DFT results

DFT (r2SCAN) run on Cr5P4 (I4/m) finished: bulk modulus = 65 GPa
DFT (r2SCAN) run on K2H2P2O6·2H2O (P21/c) finished: bulk modulus = 30 GPa
DFT (r2SCAN) run on hexagonal Rh6CaSiAs3 (P-6m2, hexagonal) finished: bulk modulus = 193 GPa
r²SCAN+rVV10 run on Y2TeSe (P63/mmc) finished: bulk modulus = 78 GPa